Q: What does r2SCAN give for antiperovskite Fe3RhN?
A: The average QTAIM atomic volume of Fe is 10.0 Å³, the average QTAIM atomic volume of Rh is 18.0 Å³ and the average QTAIM atomic volume of N is 8.5 Å³.

Task: estimate the r2SCAN result for Nb3MoMn2 (P4/mmm).
Answer: average QTAIM atomic volume of Nb 15.7 Å³, average QTAIM atomic volume of Mo 17.9 Å³ and average QTAIM atomic volume of Mn 15.0 Å³